First-principles data

1. CdZn₂STe₂ (100) surface [I4̄m2, #119], slab thickness = 4.2 Å: r2SCAN+D3(BJ)-ATM ionisation energy 5.3 eV
2. Cs₂KI₃, thin (112̄0)-oriented layer, roughly 10 Å in thickness, a {110} face of the cubic parent, outermost cesium substituted with sodium: DFT (r2SCAN) ionisation energy 5.6 eV
3. caesium lead bromide (100) surface [Cmcm, #63], slab thickness = 4.5 Å: HISS+SOC ionisation energy 6.6 eV; vs experiment: CsPbBr3 (orthorhombic perovskite, Pnma): ionisation energy = 5.3 eV (polycrystalline film, measured in air, photoelectron spectroscopy in air)
4. HfSnS₄ [P2₁/m, #11], atomically thin sheet, 1L: DFT (LDA) ionisation energy 6.7 eV